Computed values

According to HSE06+D3, trigonal Cd5 Cl10 S4 Zr2 (space group #164) has a magnetic moment of 0.00 μ_B/atom.

According to DFT (r2SCAN), hexagonal C1 In1 Sc2 (space group #194) has an enthalpy of formation of -0.68 eV/atom.